First-principles data

| crystal | system | functional | indium-115 quadrupole coupling constant eQV_zz/h [MHz] | N↑ − N↓ in the atom's Voronoi cell [electrons] |
|---|---|---|---|---|
| cubic indium oxide | F_{O}-N_{O} pair, charge +1, spin 1/2, about C1 symmetry, nucleus: In with 1 N at 2.11 Å, 4 O at 2.16 to 2.19 Å and 1 F at 2.28 Å, 2.11 Å from the atom with the most spin | PBEsol on HSE06 geometries | -233 | -0.006 |